r2SCAN+rVV10 predicts that Hg3In2Te6 (C2) has a formation energy of -0.30 eV per atom.
r²SCAN predicts that C36 Laves phase TaCo2 has a formation energy of -0.09 eV per atom.
r²SCAN gives cubic IrPt7 (Fm-3m, cubic) a formation energy of 0.05 eV per atom.
r²SCAN gives tetragonal CsBa2Ta3O10 (P4/mmm, tetragonal) a formation energy of -3.17 eV per atom.
r²SCAN gives cubic Ti6ZnSn (Pm-3, cubic) a formation energy of -0.20 eV per atom.
r2SCAN+rVV10 predicts that rhombohedral AgNb4S8 (R3m, rhombohedral) has a formation energy of -1.14 eV per atom.
r²SCAN predicts that monoclinic W2P3 (C2/m, monoclinic) has a formation energy of -0.40 eV per atom.
r²SCAN gives MgCu2Zn9 (I41/amd) a formation energy of -0.05 eV per atom.
r2SCAN+rVV10 predicts that tetragonal silver tungsten sulfide (I-42m, tetragonal) has a formation energy of -0.34 eV per atom.
r²SCAN gives Zr4O (R-3) a formation energy of -1.22 eV per atom.
r²SCAN predicts that Rh2ZnGe (Fm-3m) has a formation energy of -0.52 eV per atom.
HSE gives tetragonal Zr3SiO8 (I-42m, tetragonal) a formation energy of -3.39 eV per atom.
r2SCAN+D4 predicts that joséite-A (Bi4TeS2) has a formation energy of -0.22 eV per atom.
r²SCAN predicts that RhAs3 (Im-3) has a formation energy of -0.49 eV per atom.
r²SCAN gives rhombohedral CoCu (R-3m, rhombohedral) a formation energy of 0.07 eV per atom.
r²SCAN predicts that Ti3Mo3B4 (Amm2) has a formation energy of -0.72 eV per atom.
r²SCAN predicts that orthorhombic BaErCuS3 (Cmcm, orthorhombic) has a formation energy of -2.00 eV per atom.
r²SCAN gives monoclinic Ti47MoIn16 (Cm, monoclinic) a formation energy of -0.19 eV per atom.
HSE gives triclinic Ag16Ge7SiO24 (P1, triclinic) a formation energy of -0.96 eV per atom.
r²SCAN predicts that tetragonal Ti2AuAl (P4/mmm, tetragonal) has a formation energy of -0.52 eV per atom.
r²SCAN predicts that tetragonal Mg2Au3 (I4/mmm, tetragonal) has a formation energy of -0.53 eV per atom.
r²SCAN predicts that hexagonal Ni12Pt2Si7 (P-6, hexagonal) has a formation energy of -0.54 eV per atom.
r2SCAN+rVV10 gives monoclinic YCu2Te3 (C2/m, monoclinic) a formation energy of -0.69 eV per atom.
r²SCAN gives tetragonal V2Co (P4_2/mnm, tetragonal) a formation energy of -0.13 eV per atom.
r2SCAN+rVV10 predicts that monoclinic Bi2HgSe4 (C2/m, monoclinic) has a formation energy of -0.39 eV per atom.
r²SCAN gives Hf2NbB6 (P6/mmm) a formation energy of -0.96 eV per atom.
r2SCAN+rVV10 predicts that Ca3CuAg (P21/m) has a formation energy of -0.15 eV per atom.
r2SCAN+rVV10 predicts that AuSn5Se4 (I4/mmm) has a formation energy of -0.35 eV per atom.
r²SCAN gives tetragonal Nb5C4 (I4/m, tetragonal) a formation energy of -0.67 eV per atom.
r2SCAN+rVV10 predicts that YSb3Se6 (P21/m) has a formation energy of -0.75 eV per atom.
r²SCAN gives monoclinic ZnSnNb2O8 (P2, monoclinic) a formation energy of -2.44 eV per atom.
r2SCAN+U predicts that Mg24CdZn4Ni3O32 (I4/mmm) has a formation energy of -2.63 eV per atom.